DFT results

a-InGaZnO4, In atom (neighbours O at 2.13, 2.17, 2.19, 2.20 and 2.26 Å; H at 1.97 Å; nearest metal Zn at 3.14 Å; 1.97 Å from the defect) at an O vacancy holding one H (charge +1; as H on metal; the missing O was bonded to 3 In and 1 Ga; nearest metals In at 2.1 Å, In at 2.2 Å, Ga at 2.3 Å, In at 2.3 Å and Ga at 3.3 Å) | r2SCAN meta-GGA (remark: such values missed their lab check, which had only other elements; a learned potential made the glass) | C_Q (e²qQ/h) of ¹¹⁵In: -111 MHz | quadrupole asymmetry parameter η: 0.18